AlInNb2O8 (space group P2) / LDA (remark: doubtful: it includes the strain energy of another functional's geometry) / mixing energy relative to InNbO₄ and AlNbO₄ in the P2/c structure: 28.20 meV/atom
cubic Tl₂CdZnF₆ (space group Fm-3m) / PBEsol+U / atomic volume: 15.4 Å^3/atom
cubic Ga₂O₃ (space group Ia-3), at 6 GPa / r2SCAN+D3(BJ) / static dielectric constant: 11.3; vs measured: Ga2O3 (C2/m) at ambient pressure: static permittivity 10 (approximate)
YCu4Si2 (space group I4/mmm) / PET-OMat-S (machine-learned potential) / E_f: -0.19 eV/atom
KLuSe2 (space group P-3m1) / optB88-vdW / atomic volume: 28.2 Å^3/atom
HfNbSn (space group I4/mmm) / BLYP / density of states N(E) averaged over approximately EF ± 0.2 eV: 0.588 states/eV per atom
cubic Mg₃BeSe₄ (space group P-43m) / r²SCAN / calculated band gap: 3.38 eV
Zn3Mg2STe4 (space group R3m), on the lattice of Cd3Mg2STe4 / HSE06 (remark: without LO-TO splitting) / ω_max(Γ): 322 1/cm
rhombohedral Zn₂ScGa₃O₈ (space group R-3m), on the lattice of Zn2AlGa3O8 / GW (G0W0 from r2SCAN) / calculated band gap: 5.24 eV
YAl (space group Pm-3m) / LDA / atomic volume: 22.0 Å^3/atom
MoSi2-type Au₂Al, +1% biaxial strain in the (001) plane / rSCAN / density of states N(E) averaged over approximately EF ± 0.2 eV: 0.237 states/eV per atom / ⟨vF⟩: 12.02 10⁵ m/s
tetragonal ordered Cd₀.₄Zn₀.₆Te (space group I-4m2), +3.6% shear strain between [100] and [001] / MACE-MPA-0 (machine-learned potential) / strain energy: 2.909 meV/atom / stress in shear: 0.799 GPa
HfZrPt2Ga4 (space group Amm2), at 12 GPa / r²SCAN / longest center-to-vertex distance in the Zr coordination polyhedron: 3.480 Å / volume change: -6.371 %
tetragonal SnSi₆C (space group P-42m), -1.2% biaxial strain in the (001) plane / MS2 / strain energy: 3.484 meV/atom / avg. in-plane stress (+ = tension): -2.460 GPa
rhombohedral PbSc₂SnO₆ (space group R3) / HSE06 / calculated band gap: 3.55 eV
trigonal ZrSn₂Se₆ (space group P-3m1) / r2SCAN+D3(BJ)-ATM / E_f: -0.82 eV/atom
full-Heusler VRu₂Si, at 10 GPa / r²SCAN (remark: not the ground state) / density of states N(E) averaged over approximately EF ± 0.2 eV: 0.525 states/eV per atom / ⟨vF⟩: 2.247 10⁵ m/s / spin polarization around the Fermi energy: 98.28 % / highest spin moment of any atom: 1.009 μB
Sc2Si (space group P-62m) / r²SCAN / density ρ: 3.232 g/cm^3 / mean nearest-neighbour distance: 2.805 Å / unit-cell parameter a: 7.338 Å / length of lattice vector c: 3.899 Å / d_avg (Sc site to first-shell neighbours): 3.002 Å
rhombohedral Te₂P₂S (space group R-3m) / PET-OMat-S+D3(BJ) (machine-learned potential) / VRH shear modulus G: 41.23 GPa / E_Hill: 97.65 GPa / second-order elastic constant C11: 118.8 GPa / second-order elastic constant C12: 24.84 GPa / second-order elastic constant C13: 20.41 GPa / second-order elastic constant C33: 97.37 GPa
layered perovskite Rb₂MgF₄, +2% uniaxial strain along [100] / PBEsol / atomic volume: 16.3 Å^3/atom
monoclinic HgMgZnS₃ (space group Cm) / HSE06 / density ρ: 4.689 g/cm^3 / mean nearest-neighbour distance: 2.413 Å / unit-cell parameter a: 19.74 Å / length of lattice vector b: 4.012 Å / length of lattice vector c: 6.963 Å / angle β between the conventional lattice vectors a and c: 96.76 deg
rhombohedral Cd₅SSe₃Te (space group R3m), -2.4% uniaxial strain along [11-20] / r²SCAN / strain energy: 2.396 meV/atom / uniaxial stress (tension positive): -1.096 GPa
tetragonal Zr₃In₂Ga (space group P4/mmm) / HSE06 / density of states N(E) averaged over approximately EF ± 0.2 eV: 0.502 states/eV per atom
tetragonal Cs₂TeO₄ (space group I4/mmm) / LDA (remark: doubtful: it relaxed to a cell whose proportions differ from the given one's by over 8%) / calculated band gap: 1.01 eV
orthorhombic Ba₂Cd₃AgGe₄ (space group C222) / r²SCAN (remark: without LO-TO splitting) / ω_max(Γ): 209 1/cm
hexagonal Pt₂Te (space group P6₃/mmc), +3% uniaxial strain along [1-100] / HSE06 / density of states N(E) averaged over approximately EF ± 0.2 eV: 0.418 states/eV per atom / strain energy: 6.137 meV/atom / uniaxial stress (tension positive): 3.375 GPa
monoclinic K₂ThCu₂S₄ (space group C2/m), +1.5% biaxial strain in the (100) plane / r²SCAN (remark: without LO-TO splitting) / ω_max(Γ): 310 1/cm
rhombohedral ZnMnO₃ (space group R-3) / r2SCAN+rVV10 / E_f: -1.96 eV/atom
Na2ThBrCl5 (space group Cm) / r2SCAN+D3(BJ) / avg. distance from Br to its 3 NNs: 2.905 Å / avg. distance from Cl to its 3 NNs: 2.770 Å
tetragonal ordered CdS₀.₆Te₀.₄ (space group I-4m2), -0.75% uniaxial strain along [001] / PET-OMAD-S+D3(BJ) (machine-learned potential) / softest optical mode frequency at q = 0 (negative if unstable): 24.70 1/cm
LaMn2AlGaB (space group P4mm) / PBEsol+SOC / net magnetization: 0.38 μB/atom
Ca4N2BrI (space group R-3m) / B3LYP+SOC / calculated direct band gap: 3.659 eV